Calculations on an O vacancy (charge +1; the missing O was bonded to 1 In and 2 Ga; nearest metals Ga at 1.5 Å, Ga at 1.7 Å, In at 2.4 Å, In at 3.4 Å and In at 3.7 Å) in amorphous InGaZnO4 (cooled at 270 K/ps) with DFT (r2SCAN) (remark: not checked against measurements; a learned potential made the glass; this form is never the stable one in HSE06) yield a standard deviation of the whole ESR pattern from In, Ga and H hyperfine splittings of 58.4 mT, a standard deviation of the whole ESR pattern from In, Ga and H hyperfine splittings (without the nucleus that adds most) of 30.8 mT and a participation ratio of the spin (as a share of a cell of about 170 atoms) of 0.051.

With r2SCAN+rVV10, we obtain for dicarbonyl(cyclopentadienyl)(ethyl)ruthenium adsorbed on a full inhibitor layer of (dimethylamino)trimethylsilane (bound by SiMe3(NMe2) + H* → SiC3H9* + C2H7N; 2.8 per nm²), less one molecule per cell, on amorphous SiO2 with 4.1 OH per nm² (1.45 nm² cell) (remark: not checked against measurements; one patch of a glass that a learned potential made; the slab has a lower form) a molecular adsorption energy (negative if bound) of -0.70 eV.